Simulation summary

Compound & Space group & System & Theory & Remark & Result \\
\hline
amorphous SiO2 with 4.1 OH per nm² & - & reaction O-H* + HfCp(NMe2)3 → O-Hf(C5H5)(NMe2)2* + HNMe2 (HfCp(NMe2)3 = (cyclopentadienyl)tris(dimethylamido)hafnium) at a full inhibitor layer of 2,2,6,6-tetramethyl-3,5-heptanedione (enol) (bound by Hthd + OH* → C11H19O2* + H2O; 1.4 per nm²), less one molecule per cell,, 1.45 nm² cell & rev-vdW-DF2//r²SCAN+rVV10 & not checked against measurements; from a constrained structure, not a true saddle; one patch of a glass that a learned potential made; the slab has a lower form & apparent barrier (transition state vs. separated reactants) -0.90 eV; change in transition-state energy on inhibition, inhibited minus uninhibited, most favourable site on each surface 0.56 eV \\
scandium monogermanide (ScGe) & Cmcm & - & DFT (PBEsol) & not checked against measurements & aa component of the squared intraband plasma frequency, (ħω_p,aa)² 5.04 eV²; bb component of the squared intraband plasma frequency, (ħω_p,bb)² 9.13 eV²; c-axis Drude plasma energy squared 31.6 eV² \\
polar orthorhombic (Pca21) HfO2 with Gd on 6.25% of the cation sites and compensating vacancies on 1.56% of the O sites & - & (111) film at -3% biaxial strain, one quasi-random Hf30Gd2O63 cell & DFT (r2SCAN) & not checked against measurements & lattice constant a 5.194 angstrom; lattice constant b 5.002 angstrom; cell length c 5.061 angstrom \\
surface reaction cyclo[CH$_{2}$CH$_{2}$CH$_{2}$CH$_{2}$CH](ads) → cyclo[CH$_{2}$CH$_{2}$CH$_{2}$CHCH](ads) + H(ads) on W(110) & - & - & RPBE//rev-vdW-DF2 & not checked against measurements & reaction energy E$_{rxn}$, non-interacting separate adsorbates -0.68 eV \\